Simulation summary

Calculations on substitutional Bi on the Sn site in wurtzite-stannite SnHgAg2S4 (1 in 4) with PBEsol+D3(BJ) (remark: doubtful: it includes the strain energy of another functional's geometry) yield a substitution energy of 1.47 eV.

With rVV10, we obtain for TaSe2H in Cm a c44 of 11.54 GPa and a νH of 0.257.

Calculations on substitutional Y on the In site in InTi3N in Pm-3m (1 in 8) with r2SCAN+D3(BJ)-ATM yield a substitution energy of 2.09 eV.

Calculations on S substituting for Te in AgAl3As2Te2 in P-4m2 (1 in 8) with r²SCAN yield an a of 4.108 Å, a lattice parameter c of 12.31 Å, a mean dopant–neighbour distance over the 4 closest atoms of 2.440 Å and a change in cell volume per atom of -2.348 %.

Calculations on a (001)-oriented surface of Pd2Co in Immm (4.0 Å film) with r²SCAN yield a magnetic moment per atom of 1.06 Bohr magnetons per atom.

Calculations on substitutional Cd on the Cu site in CuNaRb2F6 in Fm-3m (1 in 4) with PBEsol yield a substitution energy of -0.02 eV.

With PBEsol, we obtain for SnGeN2 in Ima2 an a of 5.629 Å, a b-axis lattice constant of 7.695 Å and a lattice parameter c of 5.092 Å.

Calculations on the (11-20) surface of AuAgCuIn in P3m1 (6.0 Å film) with SOGGA (remark: doubtful: it includes the strain energy of another functional's geometry) yield a γ_surf of 0.91 J m⁻².

Calculations on substitutional Fe on the Pt site (site 1 of 3) in Pt3Si in C2/m (4.17% Fe) with PBEsol+DMFT yield a long-time d-shell moment in the paramagnet (maximum over sites) of 1.958 μ_B and a largest instantaneous d-shell magnetic moment of 2.374 μ_B.

Calculations on substitutional Cu on the Si site (next to 8 Mo and 2 Si) in pentamolybdenum trisilicide (Mo5Si3) in C2/c (1 in 12) with vdW-DF3-opt2 yield a DOS within ~0.4 eV of EF of 0.631 states/eV per atom.

With r²SCAN, we obtain for Sr3CaS4 in Cmmm a bulk modulus of 54 GPa.

Calculations on HfCu2S3 in P2_1/m with HSE06 yield an onset of the high-absorption region (α ≥ 10/μm) of 2.664 eV, a R at 589 nm of 27.81 %, an index of refraction at 589 nm of 3.219, an extinction coefficient κ (λ = 589 nm) of 0.194, an index of refraction at 193 nm of 2.047 and an extinction coefficient κ (λ = 193 nm) of 1.315.